Calculated properties

formula & symmetry & observed & functional & result \\
\hline
LaPt₃B & No. 99 & - & r²SCAN & bulk modulus 176 GPa \\
CoMnAlO₄ & No. 91 & - & HSE06 & calculated band gap 2.72 eV \\
HfCo & Immm & - & r²SCAN & sizes of spin moments (with spin-orbit coupling, Hf) 0.12 μB \\
Sc₃Ni₂ & No. 148 & - & r²SCAN & electrons per atom (filled shells, Sc 3d) 1.8; band centre from the Fermi level (filled shells, Sc 3d) -1.76 eV; electrons per atom (filled shells, Ni 3d) 8.9; band centre from the Fermi level (filled shells, Ni 3d) -2.19 eV \\
K₃La₂NpS₆ & No. 12 & - & r2SCAN+rVV10 & mean Bader basin volume (K) 21.3 Å³; mean Bader basin volume (La) 21.4 Å³; mean Bader basin volume (Np) 21.5 Å³; mean Bader basin volume (S) 35.0 Å³ \\
zavaritskite (BiOF) & P4/nmm & - & r²SCAN & field gradient Vzz (Bi) -3.75 ×10²¹ V/m²; field gradient's asymmetry (Bi) 0.00; quadrupole coupling size (Bi) 38.3 MHz; highest NQR line (Bi) 6.38 MHz; field gradient Vzz (O) -0.87 ×10²¹ V/m²; field gradient's asymmetry (O) 0.00 \\
NiInTe2 & I-42d & - & r2SCAN+rVV10 & plasma frequency 2.59 eV; rms Fermi velocity 3.73 ×10⁵ m/s; resistivity times mean free path 30.0 ×10⁻¹⁶ Ω m²; lowest plasma frequency 2.48 eV; highest plasma frequency 2.78 eV; resistivity times mean free path along best axis 26.5 ×10⁻¹⁶ Ω m² \\
FrTaN₂ & No. 227 & - & r²SCAN & formation energy -1.08 eV per atom \\
NaCuTeSe₃ & No. 11 & - & r2SCAN+rVV10 & electrons per atom (filled shells, Cu 3d) 9.8; band centre from the Fermi level (filled shells, Cu 3d) -2.29 eV; electrons per atom (filled shells, Te 5s) 2.0; band centre from the Fermi level (filled shells, Te 5s) -12.21 eV; electrons per atom (filled shells, Te 5p) 3.2; electrons per atom (filled shells, Se 4p) 4.7 \\
Ti₂Al₄C₅ & No. 166 & - & r²SCAN & unscreened plasma energy of free electrons 2.61 eV; least unscreened plasma energy over polarisations 0.81 eV; lowest plasmon 21.01 eV; sunlight absorbed by an opaque piece 62 %; daylight through a 10 nm film 49 %; width of hyperbolic range 0.32 eV \\
LiRuGa₂ & No. 225 & - & r²SCAN & interband ε2 (0.5 eV) 38; interband ε2 (0.75 eV) 39; interband ε2 (1 eV) 27; interband ε2 (1.25 eV) 18; interband ε2 (1.5 eV) 16; interband ε2 (2 eV) 17 \\
BaB2O4 & Imma & BaB2O4 (R3c): refractive index = 1.7069 (single crystal, at 351 nm, in the basal plane), refractive index = 1.5433 (single crystal, at 1014 nm, along c) & r2SCAN shifted to the HSE06 gap & refractive index at 589 nm (along a) 1.72; refractive index at 589 nm (along b) 1.73; refractive index at 589 nm (along c) 1.74 \\
KAu(IO3)4 & P1 & - & r²SCAN & field gradient Vzz (K) -1.84 ×10²¹ V/m²; field gradient's asymmetry (K) 0.92; quadrupole coupling size (K) 2.69 MHz; highest NQR line (K) 1.52 MHz \\
KHgAuS₂ & No. 13 & - & r2SCAN+rVV10 & hole mass (normal to the bc plane) 0.73 m_e; hole mass (along b) 0.77 m_e; hole mass (along c) 1.2 m_e \\
La4Ga2C & I4/mmm & - & r²SCAN & states at the Fermi level per eV per atom of its element (La 5d) 0.12; states at the Fermi level per eV per atom of its element (La 4f) 0.015; states at the Fermi level per eV per atom of its element (Ga 4s) 0.001; states at the Fermi level per eV per atom of its element (Ga 4p) 0.096; states at the Fermi level per eV per atom of its element (C 2p) 0.052 \\
BiCu₃O₂(SeO₃)₂Cl francisite & - & - & r2SCAN+rVV10 & bulk modulus 66 GPa \\